First-principles data

| crystal | system | functional | remark | segregation energy at the preferred site with respect to the substitutional position in bulk Ru (negative = exothermic) [eV] |
|---|---|---|---|---|
| F at the (11-23)[1-100] symmetric tilt grain boundary in hcp Ru | one solute atom per 0.83 nm² | r2SCAN | this method missed its lab check | -2.09 |